Calculated properties

* CH3NCH2 on Si-terminated Mo3Si(110) with 8.9 C atoms per nm² preadsorbed, supercell area of 1.35 nm²: rev-vdW-DF2 (remark: the surface itself rearranges; may include a further rebuilding of the surface) minimum adsorbate–surface C–Mo distance 2.26 Å, minimum adsorbate–surface N–Si distance 1.72 Å, maximum C-H bond length within the adsorbate 1.11 Å, maximum C-N bond length within the adsorbate 1.46 Å